Ca2SnPI3 (space group P4/mmm, #123) | rev-vdW-DF2 (remark: doubtful: the k-mesh, or the interpolation on it, may be too coarse) | D(E) averaged from about 0.2 eV below to about 0.2 eV above EF 0.069 states/eV per atom